Q: What does HSE06 ΔSCF on r²SCAN+rVV10 geometries give for a C atom (in C4H11HfO2; bonded to 2 H, O and C; one of 2 alike) of the adsorbed product of the step O-Hf(OEt)3* → O-HfH(OEt)2* + MeCH=O (earlier: Hf(OEt)4 monomer binds at O-H and loses OEt as EtOH) on (101) surface of α-cristobalite SiO2 with a single-silanol density of 4.9 nm⁻² (adsorbed at an areal density of 0.61/nm²) (remark: not checked against measurements; the product may have lower forms)?
A: The core-level C 1s binding-energy shift (relative to C bonded to 2 H, O and C in gaseous Hf(OEt)4) is 0.03 eV.

Q: What does PBEsol ΔSCF on r²SCAN+rVV10 geometries give for a C atom (in C5HF6O2; bonded to O and 2 C) of reacted hexafluoroacetylacetone (enol) (split into C5HF6O2 (on Hf and O) and H (on O)) on clean monoclinic HfO2(001) surface (adsorbed at an areal density of 0.95/nm²) (remark: not checked against measurements; the surface is metastable, as it has a lower form; other products may be lower)?
A: The change in carbon 1s binding energy from that of carbon bonded to O and 2 C in gaseous hexafluoroacetylacetone at heavy-atom distances of 1.31, 1.36 and 1.52 Å is -2.52 eV.